First-principles data

| compound | case | theory | remark | result |
|---|---|---|---|---|
| O interstitial near the interface of SiO₂ and Si₀.₇₅Ge₀.₂₅(001) strained to Si | 1.9 Å into the amorphous SiO2 from interface 1, bonded to 1 Ge + 2 Si at charge +1, bonded to 2 Si at charge -2 | HISS | one site in one model; one charge is only metastable; not converged with the cell's size; the same calculation in HSE06 missed its lab check | E_t − E_v (0/-2), Si₀.₇₅Ge₀.₂₅ 2.10 eV; E_t − E_v (-1/-2), Si₀.₇₅Ge₀.₂₅ 1.65 eV |
| near-interface Si vacancy in a pseudomorphic Si₀.₇₅Ge₀.₂₅/Si(001) heterostructure | 3.4 Å into the Si from interface 1 | TASK | one site in one model; a nearby site is lower; a lower state of another sort isn't counted; the same calculation in HSE06 missed its lab check | E_t − E_v (0/-1), Si₀.₇₅Ge₀.₂₅ 0.36 eV |
| H interstitial near the interface between HfO₂/SiO₂ and Si₀.₇₅Ge₀.₂₅(001) strained to Si | 0.3 Å into the amorphous SiO2 from interface 4, the lower (001) face of Si0.75Ge0.25 against SiO2, bonded to 1 O at charge +1, bonded to 1 Si at charge -1 | r2SCAN | one site in one model; a metastable level in HSE06; its rebonding leaves an atom further out short of a bond; its depth differs with its charge; the same calculation in HSE06 missed its lab check | E_t − E_v (+1/0), Si₀.₇₅Ge₀.₂₅ 0.57 eV |